Calculated properties

Ta-Ni compound TaNi (space group Pm-3m)
functional: hybrid DFT (HSE06)
remark: doubtful: a missing or small moment may come from starting with too little spin, or none
formation energy: 0.0 eV/atom